First-principles data

We ran optB88-vdW//rev-vdW-DF2 on the ALD surface step Si₂H₆* + F* → SiH₃SiH₂* + HF* on Ir(211) with 12.8 nm⁻² of preadsorbed F (1.09 nm² cell) (remark: not checked against measurements; the layer rearranges into a higher form than its reference, and a lower one may exist; a pose with a barely broken bond is lower; an adsorbed state may be short-lived; it may split as it lands; an adsorbate has partly split) and found that its reaction energy (each species adsorbed separately) is -1.31 eV.

When the reaction CH4* → CH3* + H* on Al-terminated D023-ZrAl3(110) is calculated with r2SCAN+rVV10//rev-vdW-DF2 (remark: not checked against measurements), the reaction energy (each species adsorbed separately) is 0.12 eV.

We ran HSE06-D3(BJ)//r2SCAN+rVV10 on the ligand transfer F* + CH3COCl → Cl* + CH3COF, which hands Cl to a top Al atom (originally bonded to 3 O and 3 F) on fluorinated (0001)-oriented alpha-phase Al₂O₃, fluorine areal density 15.3×10¹⁴ cm⁻² (1.37 nm² cell) (remark: not checked against measurements; a surface atom is also pulled from its site; the product has a lower form) and found that its reaction energy (from the separated reactants to the separated products) is 2.54 eV and its desorption energy of the gaseous product is 0.43 eV.

When the reaction SiH3Cl* → SiH2Cl* + H* on Si-terminated TaSi2(10-12) precovered with 7.9 CH3 per nm² (1.53 nm² cell) is calculated with optB88-vdW//rev-vdW-DF2 (remark: not checked against measurements; the surface itself rearranges; an adsorbed state may be short-lived; it may split as it lands; the layer has a lower arrangement that the search missed), the reaction energy (each species adsorbed separately) is -1.03 eV.

We ran r2SCAN+rVV10 on the reaction Si-N + CH3OH → Si-OCH3 + H-N of one molecule with one Si-N bond in a-SiOCN containing 11 at.% H (Si₄₀O₄₀N₁₈C₁₀H₁₄ cell) (at one 1.72 Å bond picked as typical, with the attacked Si bonded to 2 O and 2 N, and the leaving N to 3 Si at angles of 122° and 127° to the bond) (remark: this method missed its lab check on reaction energies; the glass is a bond-switching model; other bonds change too; the attacked bond doesn't fully break) and found that its reaction energy (from the free gas and the empty glass, negative if favourable) is 0.96 eV.

When the reaction Hf(CH3O)(MeCp)2(CH3)* → Hf(CH3O)(MeCp)2(CH2)* + H* on Hf/N-terminated HfN(100) is calculated with RPBE//rev-vdW-DF2 (remark: this method puts whole depositions too far uphill), the reaction energy (each species adsorbed separately) is -0.20 eV.

When the reaction SiHCl* → SiCl* + H* (decomposition of an adsorbed fragment; the group's H moves to a surface Ge atom that is two bonds from its site) bridging the two atoms of one dimer (Ge and Ge) on otherwise clean Si(001)-2×1 with a top layer of Ge (2.36 nm² cell) is calculated with r2SCAN+rVV10 (remark: not checked against measurements), the reaction energy is 0.29 eV.

We ran HSE06-D3(BJ)//r2SCAN+rVV10 on the etch step *TiF + *O + HF(g) + HF(g) → *TiF-F + *O-H + HF(g), where F is shared with Ti (HF splitting its H-F bond over TiF and O, with a second HF as the proton's relay) on fluorinated anatase TiO₂(101) carrying 5.2 on-top (terminal) and 5.2 bridging F per square nanometre (at a site with one Ti that starts bonded to O at 1.86, O at 1.93, O at 1.93, O at 1.96, O at 2.00 and F at 1.98 Å, 1.16 nm² cell) (remark: not checked against measurements; an adsorbed atom ends beneath the surface) and found that its reaction energy (from the separated reactants to the separated products, at the best site found) is 0.64 eV.